1. Rh-Pt-Ga compound RhPt2Ga2 (P-3m1): r²SCAN+SOC ΔE_f -0.57 eV atom⁻¹
2. ordered CdS0.75Te0.25 (R3m): GGA-PBEsol ΔE_f -0.54 eV atom⁻¹
3. lanthanum cobalt silicide LaCoSi2 (Cmcm): r²SCAN ΔE_f -0.71 eV atom⁻¹
4. silver rhodium sulfide AgRhS2 (R3m): GGA-PBEsol ΔE_f -0.36 eV atom⁻¹
5. Mg2SiSe4 (Fd-3m): optB88-vdW ΔE_f -0.88 eV atom⁻¹
6. Hf-Zr-Bi compound HfZrBi (I4/mmm): r²SCAN+SOC ΔE_f -0.21 eV atom⁻¹
7. barium strontium tin arsenide BaSrSn4As4 (P2/m): LDA ΔE_f -0.59 eV atom⁻¹
8. CsCl-type SrTe (Pm-3m): PET-MAD-S 1.6 (machine-learned potential) ΔE_f -1.81 eV atom⁻¹
9. Nb-V-Rh compound NbV2Rh3 (P4/mmm): rVV10 ΔE_f -0.37 eV atom⁻¹
10. magnesium niobium oxide Mg3Nb2O8 (R-3m): RPA@r²SCAN ΔE_f -2.87 eV atom⁻¹
11. Hg2SeTe3Zn2 (Pmm2): GGA-PBEsol ΔE_f -0.30 eV atom⁻¹
12. CdGe2MgP4 (I-4): GGA-PBEsol ΔE_f -0.20 eV atom⁻¹